DFT results

- Si(111) with one Cl on each top Si atom, etch step H(g) → H (on its neighbour Si), with none of the surface's bonds parted (the first reaction of H• near the Si-Si back bond of (*Si)3SiCl), A = 1.15 nm² per surface cell: HSE06-D3(BJ)//r2SCAN+rVV10 (remark: this method missed its lab check on barriers; another bond may react more easily; semilocal DFT tends to lower or remove radicals' barriers; the saddle may be that of another motion) activation barrier (from the adsorbed state) 0.24 eV, transition-state energy (relative to the separated reactants) 0.23 eV, reverse barrier 0.50 eV, overall barrier (largest rise from any state to a later one) 0.24 eV
- the reaction BH2Cl* → BHCl* + H* on Rh(211): optB88-vdW//rev-vdW-DF2 (remark: not checked against measurements) reaction energy (each species adsorbed separately) -0.31 eV
- freestanding HfO2 membrane with (011) faces and 8 cation layers, derived from the monoclinic P21/c polymorph, 3 × (O → NH) per face per cell, cell area 37 Å²: r2SCAN on r2SCAN+rVV10 geometries (remark: not checked against measurements) surface energy (mean of both faces, relative to the crystal and free NH3 and H2O at 0 K) 3.0 J/m2, energy relative to the bulk monoclinic (P21/c) phase and free NH3 and H2O at 0 K 869.6 meV per cation, energy change from the bare film (per O replaced by NH, taking up NH3 and giving off H2O, negative if favorable) 0.960 eV
- ZrO2:Ti (6.25 cat%) in the monoclinic P21/c phase, +2% biaxial strain relative to the polar phase's (001) plane, lowest-energy orientation for this phase, one Zr30Ti2O64 SQS cell: DFT-LDA (remark: not checked against measurements) mean static permittivity (at fixed strain) 20.3, static permittivity normal to the film (at fixed strain, with its long axis in the film's plane and its twofold axis in the film's plane) 23.5, mean optical permittivity 5.39, lowest principal static permittivity (at fixed strain) 16.8, middle principal static permittivity (at fixed strain) 20.6, highest principal static permittivity (at fixed strain) 23.5
- dissociative electron capture by gaseous OsS3 to give OsS2⁻ and atomic sulfur: CCSD(T)//ωB97X-D3(BJ) (remark: not checked against measurements; some of this molecule's thresholds have a large triples correction; includes a large, rough spin-orbit shift) thermochemical threshold energy at 0 K 1.99 eV
- bare ruthenium(0001), reaction Ru(chd)(CO)3 → Ru(chd)(CO)2* + CO* (Ru(chd)(CO)3 = tricarbonyl(1,3-cyclohexadiene)ruthenium) at a full inhibitor layer of butanethiol (bound by BuSH → C4H9S* + ½ H2; 5.7 per nm²), A = 1.57 nm², P = 10 Pa: transition-state theory on optB88-vdW//r2SCAN+rVV10 (remark: not checked against measurements; from a constrained structure, not a true saddle; the inhibitors move aside, over an unknown barrier; the top may be a constrained point on the way into the layer; with estimated vibrations) Arrhenius activation energy of the reaction from the adsorbed state (250 °C) 3.70 eV, log10 of the rate constant of the reaction from the adsorbed state in s⁻¹ (250 °C) -23.6, log10 of the reaction probability per collision (250 °C) -36.8
- short-circuited Pt(111)/wurtzite Al0.67Sc0.33N(0001)/Pt(111) capacitor, 8 cation planes thick, ordered alloy with zigzag chains of the rarer cation, fcc Pt strained to fit the film, abrupt single-domain model, with 2/3 N added for each outermost cation at its top interface, polarized away from the top interface: LDA on r2SCAN+rVV10 geometries (remark: not checked against measurements; an electrode reconstructed; includes any change in the interface's reconstruction) energy change from the stoichiometric interface (relative to N2 at 0 K, uncorrected) 0.73 eV per N added
- β-trisilicon tetranitride, B on the Si site: HSE (remark: not checked against measurements) emission width at 300 K (electron capture at charge 0) 0.70 eV
- the gas-phase reaction InMe2(NSi2H6) → InMe2 + NSi2H6, NSi2H6: disilylamido: CCSD(T)//PBE0-D3(BJ) (remark: not checked against measurements) bond dissociation enthalpy at 298 K 371.0 kJ/mol
- clean (100)-oriented TiN surface, O atom (bonded to C, and to Ti of the surface) of intact adsorbed CF3COOH, at a coverage of 0.86/nm²: r2SCAN ΔSCF on r2SCAN+rVV10 geometries (remark: not checked against measurements; at best metastable, as a reacted form is lower) core-level O 1s binding-energy shift (relative to O bonded to C in gaseous CF3COOH, after adding the adsorbate-free surface's work function) -5.06 eV, initial-state part of the O 1s shift (relative to O bonded to C in gaseous CF3COOH, after adding the adsorbate-free surface's work function) -2.02 eV, final-state (screening) part of the O 1s shift (relative to O bonded to C in gaseous CF3COOH, after adding the adsorbate-free surface's work function) -3.04 eV
- Si0.5Ge0.5(100), with OH on each dimer's Si and H on its Ge, on alternate sides of the row, surface Si atom (bonded to O and 2 Ge, and to O of the adsorbate; 0.9 Å below the adsorbate-free surface's top heavy atom) beside reacted O2 (inserted into a surface Si-Si bond), coverage 0.82 per nm²: r2SCAN on r2SCAN+rVV10 geometries (remark: one random arrangement of the alloy; other products may be lower) Bader charge of Si (ground state) 1.82 e, Bader charge of Si (with the core hole, counting its charge) 1.35 e
- melt-quenched amorphous InGaZnO4 (quench rate 3 K/ps), O atom (neighbours Zn at 1.90 Å (which has 5 O), Zn at 2.00 Å (4 O), In at 2.13 Å (5 O); 2.42 Å from the defect) at an O vacancy holding one H (charge -1; as H on metal; the missing O was bonded to 2 Ga and 1 Zn; nearest metals Zn at 1.4 Å, Ga at 1.4 Å, Ga at 2.0 Å, Zn at 3.4 Å and Zn at 3.7 Å): HSE06 ΔSCF on r2SCAN geometries (remark: not checked against measurements; a learned potential made the glass; it may ionize in a larger cell; metals trap two of the electrons, and in HSE06 such forms are almost never as stable as charge +1; without the cell's charged background, about 0.2 eV higher per unit of positive charge) core-level O 1s binding-energy shift (relative to its element's mean in the defect-free film) -1.24 eV
- native cobalt oxide, modelled as wurtzite CoO(0001) with 5.7 bridging OH/nm², reaction MoCl5 → MoCl4* + Cl* at a full inhibitor layer of acetylacetone (enol) (bound by Hacac + OH* → C5H7O2* + H2O; 2.8 per nm²), A = 1.40 nm², P = 10 Pa: transition-state theory on optB88-vdW//r2SCAN+rVV10 (remark: not checked against measurements; a higher saddle may lie on the way; from a constrained structure, not a true saddle; its electronic state is in doubt; other bonds change too; the product can fall back, so it assumes a further step that takes 1 s; this method nearly closes the oxide's gap; with estimated vibrations) log10 of the net rate per site in s⁻¹, ignoring competing reactions (250 °C) -5.0, log10 of the net rate per site in s⁻¹, ignoring competing reactions (400 °C) -3.8, log10 of the net rate per site in s⁻¹, ignoring competing reactions (550 °C) -3.0
- dissociative electron capture by gaseous MoOF to give MoF⁻ and atomic oxygen: CCSD(T)//ωB97X-D3(BJ) (remark: not checked against measurements; some of this molecule's thresholds have a large triples correction; a ground state's spin is unsure) thermochemical threshold energy at 0 K 5.68 eV
- SiO2-on-Si3N4 structure, Si dangling bond (backed by two N and one O) (charge +1; 1.9 Å into the amorphous Si3N4 from the interface; nearest its centre are Si at 0.0 Å, O at 1.6 Å and N at 1.7 Å) in a stack: PBEsol on HSE06 geometries (remark: atoms' shifts narrowly missed their lab check; one small model of the interface) initial-state N 1s binding-energy shift caused by the defect (one atom 3.1 Å from the defect's centre, the higher in value of 2 sorts there) 0.65 eV, initial-state Si 2p binding-energy shift caused by the defect (one atom 3.2 Å from the defect's centre) 0.61 eV, initial-state N 1s binding-energy shift caused by the defect (one atom 3.2 Å from the defect's centre, the lower in value of 2 sorts there) 0.49 eV, initial-state N 1s binding-energy shift caused by the defect (one atom 3.2 Å from the defect's centre, the higher in value of 2 sorts there) 0.61 eV
- formation of the SbClBr⁺/Br⁻ ion pair in electron collisions with free SbClBr2 molecules: r2SCAN-D4//ωB97X-D3(BJ) (remark: not checked against measurements) thermochemical threshold energy at 0 K 7.71 eV
- perovskite-type BaTiO3 in which zirconium replaces 4 of the titanium atoms in 8 formula units, unstressed Cc phase, one quasi-random configuration, a ≤ b ≤ c in the pseudocubic frame: r2SCAN+rVV10 (remark: not checked against measurements; includes local shifts around the defects) mean polar displacement of Ti along a 0.077 Å, mean polar displacement of Ti along b 0.091 Å, mean polar displacement of Ti along c 0.091 Å
- amorphous SiO2 with 4.1 OH per nm², carrying the product of O-H* + RuCpEt(CO)2 → O-Ru(C5H5)(CO)2* + C2H6, H2 adsorbed, 1.45 nm² cell, gas at 10 Pa: transition-state theory on HSE06-D3(BJ)//r2SCAN+rVV10 (remark: not checked against measurements; one patch of a glass that a learned potential made; the precursor's own reaction is doubtful; the slab has a lower form) log10 of the equilibrium fractional coverage by the intact molecule, ignoring reactions (250 °C) -7.9
- CH3NH* → CH3N* + H* on the Mo/N-terminated β-Mo2N(001) surface: RPBE//rev-vdW-DF2 activation barrier from the adsorbed reactant 1.25 eV
- CH3CH2CH3(ads) → CH3CH2CH2(ads) + H(ads) on Si-terminated CoSi2(111): RPBE//rev-vdW-DF2 (remark: not checked against measurements) reaction energy (each species adsorbed separately) 0.13 eV
- α-Al2O3(0001) (hydroxylated, 15.3 μ-OH/nm²), ordered monolayer of the aminosilane C22H49NSi (O-H* + R-SiMe2(NMe2) → O-SiMe2R* + HNMe2, R = octadecyl): r2SCAN+rVV10 on rev-vdW-DF2 geometries (remark: this kind of calculation missed its lab check) packing density with the lowest energy per molecule (out of 2.04, 2.56 and 3.41) 2.56 molecules/nm²
- 4H-carborundum, B on the C site next to H at an interstitial site, 4H polytype, charge -1, spin 1/2, on the quasi-cubic site of C, about Cs symmetry, nucleus: C with 4 Si at 1.87 to 1.89 Å, 3.44 Å from the atom with the most spin: HSE (remark: this charge is never the stable one) isotropic ¹³C hyperfine coupling a 33.7 MHz, axial ¹³C hyperfine coupling b (A∥ = a + 2b) 2.24 MHz, net spin on the atom (in its Voronoi cell) 0.025 electrons, net s spin on the atom (in its PAW sphere) 0.005 electrons, net p spin on the atom (in its PAW sphere) 0.012 electrons
- electron-impact production of Br⁺ from gaseous GaBr with neutral Ga and 2 free electrons in the final state: ωB97M-V//ωB97X-D3(BJ) (remark: not checked against measurements) thermochemical threshold energy at 0 K 15.79 eV
- non-crystalline In–Ga–Zn oxide with [In]:[Ga]:[Zn] = 1:1:2, O atom (bonded to 2 In and 1 Zn at 1.92 to 2.08 Å), defect-free quenched configuration #3: HSE06 on r2SCAN geometries (remark: such values missed their lab check; a learned potential made the glass) quadrupole coupling C_Q of ¹⁷O 4.90 MHz